First-principles data

GGA-PBEsol gives Cd at the Ga position (Cd<sub>Ga</sub>) in Ca<sub>3</sub>GaO in Pm-3m (1 out of 8) (remark: doubtful) an energy of substitution of 0.6 eV.
r2SCAN+SOC predicts that Ta substituting for Zr (site 1 of 2) in HfZrMoN3 in P-6m2 (1 in 8) has an energy of substitution of 1.1 eV.